DFT results

W₂N (ditungsten nitride) in No. 141, free-standing (100) slab, 0.21 nm thick,, 1 atomic layer
functional: PBEsol on rescaled r²SCAN geometries
largest atomic moment, m_max: 1.12 Bohr magnetons
minimum local magnetic moment (negative if antiparallel to the largest): -1.12 Bohr magnetons
summed site magnetic moments Σm_i per 6-atom cell: 0.00 Bohr magnetons

one Mn atom on free-standing pristine monolayer 1H-WSe2, at 4% biaxial tension
functional: r²SCAN+rVV10
remark: not checked against measurements; assumes that the spin changes freely
through-plane migration barrier across the sheet from the deepest site: 1.23 eV